{"formula": "wurtzite aluminum nitride", "case": "Zn dopant on an Al site adjacent to a Ca dopant on an Al site, charge -1, spin 1/2, about Cs symmetry, nucleus: N with 2 Al at 1.85 to 1.86 Å, 1 Zn at 2.03 Å and 1 Ca at 2.19 Å, with the most spin", "xc": "HSE06", "¹⁴N principal hyperfine coupling constant (smallest in magnitude) [MHz]": -11.3, "principal component of A(¹⁴N) with the second-largest magnitude [MHz]": -12.0, "A(¹⁴N) principal value (largest in magnitude) [MHz]": 94.2, "core contribution to A_iso(¹⁴N) [MHz]": -35.2}